Simulation summary

Crystal; Symmetry; Case; Functional; Result
NiCo; P-6m2, No. 187; Ir at the Co position, substitution level 1/18; r2SCAN meta-GGA; "DOS within ~0.4 eV of EF 0.959 states/eV per atom; spin polarization near the Fermi level -69.21 %; net spin magnetic moment per cell 43.52 μ_B; maximum site-projected spin moment 1.891 μ_B"
La3Si2; P4/mbm; Ge substituting for Si, 1 in 12; DFT-LDA; DOS within ~0.4 eV of EF 1.026 states/eV per atom